| Crystal | System | Theory | Remark | Total energy difference with respect to the Pca2_1 ferroelectric film [meV per formula unit] |
|---|---|---|---|---|
| antipolar orthorhombic (Pbca) Hf$_{0.5}$Zr$_{0.5}$O$_2$ doped with 6.25 cat.% Mg, charge-compensated by oxygen vacancies on 3.12% of the O sites | ε$_{xx}$ = ε$_{yy}$ = 0% referred to the polar phase's (111) plane, this phase's own lowest-energy orientation, one SQS realization, Hf$_{15}$Zr$_{15}$Mg$_2$O$_{62}$ | r2SCAN+rVV10 | not checked against measurements | -12.9 |
| monoclinic P21/c Hf$_{0.5}$Zr$_{0.5}$O$_2$ | ε$_{xx}$ = ε$_{yy}$ = -1% referred to the polar phase's (011) plane, this phase's own lowest-energy orientation, one SQS realization, Hf$_{16}$Zr$_{16}$O$_{64}$ | r2SCAN+rVV10 | not checked against measurements | 16.7 |
| ZrO$_2$:Lu (6.25 cat%) in the monoclinic P21/c phase with compensating V_O on 1.56% of sites | ε$_{xx}$ = ε$_{yy}$ = -2% referred to the polar phase's (001) plane, this phase's own lowest-energy orientation, one SQS realization, Zr$_{30}$Lu$_2$O$_{63}$ | HSE06 on r2SCAN+rVV10 geometries | not checked against measurements | -40.8 |
| charge-compensated Sc-doped tetragonal HfO$_2$ (P42/nmc) with Sc on 12.5% of cation sites and vacancies on 3.12% of O sites | ε$_{xx}$ = ε$_{yy}$ = 0% referred to the polar phase's (111) plane, this phase's own lowest-energy orientation, one SQS realization, Hf$_{28}$Sc$_4$O$_{62}$ | DFT (LDA) | the same calculation in r2SCAN+rVV10 missed its lab check; the tetragonal cell is distorted, and is tetragonal only on average | 3.6 |
| polar orthorhombic (Pca21) ZrO2 with Be on 3.12% of the cation sites and compensating vacancies on 1.56% of the O sites | clamped to the polar phase's (111) plane at -2% biaxial strain, in its own lowest orientation, one quasi-random Zr31BeO63 cell | DFT (LDA) | not checked against measurements | 0.0 |
| tetragonal (P42/nmc) Hf0.5Zr0.5O2 with Ba on 3.12% of the cation sites and compensating vacancies on 1.56% of the O sites | clamped to the polar phase's (111) plane at -1% biaxial strain, in its own lowest orientation, one quasi-random Zr16Hf15BaO63 cell | DFT (LDA) | the same calculation in r2SCAN+rVV10 missed its lab check; the tetragonal cell is distorted, and is tetragonal only on average | 20.4 |
| non-polar orthorhombic (Pbcn) HfO2 with La on 6.25% of the cation sites and compensating vacancies on 1.56% of the O sites | clamped to the polar phase's (111) plane at +3% biaxial strain, in its own lowest orientation, one quasi-random Hf30La2O63 cell | r2SCAN+rVV10 | not checked against measurements | 37.0 |
| antipolar orthorhombic (Pbca) Hf0.5Zr0.5O2 with Ga on 12.5% of the cation sites and compensating vacancies on 3.12% of the O sites | clamped to the polar phase's (001) plane at 0% biaxial strain, in its own lowest orientation, one quasi-random Hf14Zr14Ga4O62 cell | DFT-PBEsol | not checked against measurements | 22.0 |